DFT results

Pd4CuIn5 (P3m1, no. 156), +1% isotropic strain within the (0001) plane by mBEEF -> density of states within about 0.2 eV of the Fermi level 0.414 states/eV per atom